First-principles data

With r2SCAN meta-GGA, we obtain for TaNb14W (space group Cmmm) a volume of 17.9 Å³/atom. Calculations on the rubidium potassium silver bromide Rb3K4AgBr8 (space group C2/m, No. 12) with r²SCAN+rVV10 yield a volume of 35.2 Å³/atom. With r2SCAN meta-GGA, we obtain for Am2Nb2O7 (space group Cmc21) a volume of 13.7 Å³/atom. With r2SCAN meta-GGA, we obtain for Sr2Cu6Al3 (space group R-3c) a volume of 17.6 Å³/atom. Calculations on Ta3RuN (space group Cmcm) with r2SCAN meta-GGA yield a volume of 14.4 Å³/atom. Calculations on GaSnGe2 (space group I-42d) with r2SCAN meta-GGA yield a volume of 25.8 Å³/atom. With r2SCAN meta-GGA, we obtain for Co7Al3 (space group C2/m) a volume of 11.4 Å³/atom. Calculations on the barium rhodium silicide BaRh12Si6 (space group R-3m, No. 166) with r2SCAN meta-GGA yield a volume of 15.4 Å³/atom. Calculations on GeNb2Te4 (space group P21/c) with r²SCAN+rVV10 yield a volume of 26.4 Å³/atom. With r2SCAN meta-GGA, we obtain for Sr2LaPd9 (space group P63/mmc) a volume of 19.2 Å³/atom. With r2SCAN meta-GGA, we obtain for B2 C1 N1 Ni2 Y2 (space group P4mm, No. 99) a volume of 11.7 Å³/atom. Calculations on intermetallic BaRh3In2 (space group P6/mmm, No. 191) with r2SCAN meta-GGA yield a volume of 21.0 Å³/atom. With r2SCAN meta-GGA, we obtain for ordered Ag3In0.25Al0.75 (space group P4/mmm, No. 123) a volume of 17.1 Å³/atom. With r2SCAN meta-GGA, we obtain for ZrPdAl (space group P-62m) a volume of 17.7 Å³/atom. With r2SCAN meta-GGA, we obtain for intermetallic Pd2CuZn3Ga3 (space group P-62m, No. 189) a volume of 14.4 Å³/atom. With r2SCAN meta-GGA, we obtain for the thallium manganese titanium sulfide TlMnTiS3 (space group Cmcm, No. 63) a volume of 21.0 Å³/atom. With r2SCAN meta-GGA, we obtain for LiAg2Cl4 (space group Imma) a volume of 22.5 Å³/atom. Calculations on intermetallic Ba3Ga2Al4 (space group C2/m, No. 12) with r2SCAN meta-GGA yield a volume of 29.0 Å³/atom. With r²SCAN+rVV10, we obtain for the potassium plutonium vanadium sulfide K2Pu2VS6 (space group C2/m, No. 12) a volume of 26.0 Å³/atom. Calculations on the yttrium nickel zinc arsenide Y2Ni4ZnAs3 (space group P-4m2, No. 115) with r2SCAN meta-GGA yield a volume of 15.5 Å³/atom. With r²SCAN+rVV10, we obtain for Br1 Cl3 Hg1 K2 (space group R-3m, No. 166) a volume of 32.6 Å³/atom. Calculations on intermetallic EuPd2Bi2 (space group P4/nmm, No. 129) with r²SCAN+rVV10 yield a volume of 24.6 Å³/atom. With r2SCAN meta-GGA, we obtain for the palladium platinum phosphide PdPt5P (space group P4/mmm, No. 123) a volume of 15.2 Å³/atom. With r2SCAN meta-GGA, we obtain for the scandium bismuth nitride Sc2BiN (space group P4/nmm, No. 129) a volume of 19.4 Å³/atom.